Computed values

## monoclinic HfO2 [P21/c], S on O's site next to interstitial F, charge 0, spin 1/2, on the O site with 3 Hf at a mean 2.08 Å, about C1 symmetry, nucleus: O with 3 Hf at 2.11 to 2.14 Å and 1 S at 2.24 Å, 2.24 Å from the atom with the most spin
HSE06 results
remark: this charge is never the stable one
isotropic hyperfine parameter a for ¹⁷O: -91.0 MHz
anisotropic ¹⁷O hyperfine coupling constant b (A∥ = a + 2b): -42.5 MHz
¹⁷O quadrupolar coupling constant CQ: -2.90 MHz
ηQ: 0.82
atomic spin population (Voronoi partitioning): 0.252 electrons
integrated s spin density inside the atomic PAW sphere: 0.012 electrons

## H-transfer step from adsorbed CHOH to the Rh(100) surface, CHOH* → HCO* + H*
rev-vdW-DF2 results
remark: not checked against measurements
surface reaction energy ΔE, each adsorbate in its own cell: -0.69 eV

## reaction in which H2O2 keeps its own O–O bond while splitting the Sc–O bond of Sc(OH)2(H2O)–OSi(OH)3 (a cluster model of scandium silicate) in water, extra explicit H2O: 3, etchant: 1 mol/L, path: alternative to lowest found, mechanism: metal binds incoming group first
r²SCAN-D4/SMD//B3LYP-D4 results
remark: this method missed its lab check; rough, as a constrained structure stands in for a saddle; the metal has fewer neighbors than in many solids, so may react far more easily than its film; the metal may hold too few waters; ωB97M-V's barriers on metals are below measured ones; forms with a further bridge, which can be much lower, were left out
Gibbs free energy barrier at 25 °C (largest rise from the reactants or any preceding minimum): 52.6 kJ/mol

## ZB AlN containing 16.7% indium and 16.7% lanthanum (cation basis), zero stress, one Al32In8La8N48 special quasirandom structure (SQS)
r²SCAN results
remark: not checked against measurements
unit-cell edge length a: 4.663 Å

## bixbyite In2O3 [Ia-3], indium vacancy next to molybdenum at the indium position (V_In–Mo_In), charge +1, spin 1/2, on the In site with 6 O at a mean 2.18 Å and the In site with 6 O at a mean 2.19 Å, about C1 symmetry, nucleus: In with 6 O at 2.15 to 2.20 Å, 4.51 Å from the atom with the most spin
HSE06 results
remark: this charge is never the stable one
quadrupolar coupling constant CQ of ¹¹⁵In: 145 MHz
ηQ: 0.15
atomic spin population (Voronoi partitioning): 0.000 electrons
integrated s spin density inside the atomic PAW sphere: -0.001 electrons
d-orbital spin population in the atom's PAW sphere: 0.001 electrons

## germanium (100) surface in the 2×1 reconstruction with one hydrogen atom at each end of every dimer, etch step (*Ge)2(*GeH)GeF + H2O(g) → (*Ge)2GeF(OH) + *GeH2 (H2O breaking the Ge-Ge dimer bond), 1.28 nm² surface cell
HSE06-D3(BJ)//r²SCAN+rVV10 results
remark: not checked against measurements
E_ads = E(surface + reactant) − E(surface) − E(reactant): -0.41 eV

## interstitial H near the interface of amorphous Al2O3 on ZnO(11-20), site in a-Al2O3 at 2.7 Å from interface no. 1, bound to 1 O in the +1 state and to 2 Al in the -1 state
r²SCAN results
remark: one site in one model; shallow levels aren't counted
thermodynamically stable charge state for all Fermi levels in the ZnO gap: 1 e

## amorphous In-Zn-O with In:Zn = 1:2, Zn atom (bonded to 4 O at 1.95 to 2.03 Å) (the higher in coupling of 2 such), pristine structure from quench run 6
r²SCAN results
remark: such values missed their lab check; a learned potential made the glass
C_Q(⁶⁷Zn): 15.4 MHz
asymmetry parameter η of the electric field gradient tensor: 0.88

## aluminum nitride AlN [P63mc], decohesion at a (10-10) layer of interstitial iron atoms, wurtzite, 1.62 Fe atoms/nm² (1 per 4 primitive surface cells), charge-neutral supercell, cleaved across an interlayer spacing of 1.79 Å, both faces terminated by Al and N
r²SCAN results
tensile stress across the cleavage plane when rigidly opened by 0.25 Å: 31.7 GPa
tensile stress across the cleavage plane when rigidly opened by 0.45 Å: 37.0 GPa
tensile stress across the cleavage plane when rigidly opened by 0.65 Å: 35.2 GPa
tensile stress across the cleavage plane when rigidly opened by 0.9 Å: 29.1 GPa
tensile stress across the cleavage plane when rigidly opened by 1.4 Å: 17.1 GPa
tensile stress across the cleavage plane when rigidly opened by 2.2 Å: 5.12 GPa

## indium gallium zinc oxide InGaZnO4 [P2/m], tungsten at the indium position (W_In), Ga and Zn ordered in rows, charge +2, spin 1/2, on the In site with 6 O at a mean 2.19 Å, about Ci symmetry, nucleus: In with 6 O at 2.13 to 2.30 Å, 3.34 Å from the atom with the most spin, mean of 2 alike
r²SCAN on HSE06 geometries results
remark: sensitive to the k-mesh
quadrupolar coupling constant CQ of ¹¹⁵In: 148 MHz
atomic spin population (Voronoi partitioning): 0.003 electrons

## interface-adjacent H interstitial at the coherent Al0.5Ga0.5N/GaN(0001) heterointerface, 2.7 Å from interface 1 on the GaN side, Ga-polar GaN(0001)/Al0.5Ga0.5N, bound to 1 N in the +1 charge state and 3 Ga in the -1 state
r²SCAN results
remark: one site in one model; a metastable level in HSE06; its depth differs with its charge; the same calculation in HSE06 missed its lab check
Fermi level position above the GaN VBM where the stable charge state changes between 0 and -1: 1.47 eV

## β-Ga2O3, oxygen self-interstitial next to titanium at the gallium position (O_i–Ti_Ga), charge 0, spin 1/2, on the Ga site with 6 O at a mean 2.00 Å, about C1 symmetry, nucleus: O with 2 Ga at 1.88 to 1.94 Å, 1 Ti at 1.95 Å and 1 O at 1.97 Å, 1.97 Å from the atom with the most spin
HSE06 results
remark: this charge is never the stable one
smallest-magnitude principal value of the ¹⁷O hyperfine tensor: -5.84 MHz
intermediate-magnitude principal value of the ¹⁷O hyperfine tensor: -7.40 MHz
¹⁷O principal hyperfine coupling constant (largest in magnitude): -171 MHz
core correction A1c to the ¹⁷O Fermi-contact hyperfine coupling: 47.5 MHz